* Hg2Sn2TeSSe2 [Cm, #8]: r²SCAN-L density of states within about 0.2 eV of the Fermi level 0.216 states/eV per atom
* TiInBr6 [R-3, #148]: rSCAN density of states within about 0.2 eV of the Fermi level 0.342 states/eV per atom
* LaAuGa [P6_3/mmc, #194]: LDA density of states within about 0.2 eV of the Fermi level 0.733 states/eV per atom
* Y2AgCd [P4/mmm, #123]: mBEEF density of states within about 0.2 eV of the Fermi level 0.661 states/eV per atom, mean Fermi velocity 4.276 10⁵ m/s